{"compound": "Ca2TiReO6", "space_group": "P21/c, No. 14", "method": "r²SCAN", "largest atomic moment [μB]": 1.17}
{"compound": "TlFeO2", "space_group": "Ima2, No. 46", "method": "r2SCAN+U", "largest atomic moment [μB]": 3.69, "magnetisation [T]": 0.00, "lead of parallel spins over the best other order [meV per magnetic atom]": -304}